First-principles data

formula & space group & case & method & remark & substitution energy E$_{sub}$ [eV] \\
\hline
CaCu$_2$Zn$_9$ & P6/mmm, hexagonal & Al dopant on a Zn site (Al$_{\mathrm{Zn}}$) (8-fold site), substitution level 1/27 & PET-OMAD-S (machine-learned potential) & - & -0.16 \\
hexagonal titanium diboride & - & N dopant on a B site (N$_{\mathrm{B}}$), substitution level 1/16 & r2SCAN meta-GGA & - & 3.06 \\
SnPtO$_4$ & P2/m, monoclinic & Bi dopant on a Sn site (Bi$_{\mathrm{Sn}}$), substitution level 1/4 & DFT (PBEsol) & - & 2.47 \\
Hg$_6$SSe$_2$Te$_3$ & P1, triclinic & I dopant on a Te site (I$_{\mathrm{Te}}$) (site 1 of 3), substitution level 1/9 & MS-B86bl & doubtful: it includes the strain energy of another functional's geometry & 0.21 \\